DFT results

Task: estimate the DD-PBE0 result for Cu substituting for Si at the Σ5 (310)[001] symmetric tilt grain boundary in diamond-cubic Si (charge state 0, single solute atom in a 0.94 nm² boundary cell) (remark: not checked against measurements).
Answer: min E_seg vs. substitutional solute in bulk Si (E_seg < 0: segregation favored) -0.72 eV